Computed values

Fe$_{2}$MnNi$_{5}$Pt$_{2}$ (P4/mmm), Cu substitutional on Ni (Cu$_{Ni}$) (next to 4 Fe, 4 Ni and 4 Pt), doped with 20% copper | LDA | average DOS within approximately ±0.4 eV of the Fermi level 1.553 states/eV per atom | DOS spin polarization near E$_{F}$ -2.69 % | total spin magnetic moment of the cell 4.431 μB | largest single-site spin moment (m$_{max}$) 2.648 μB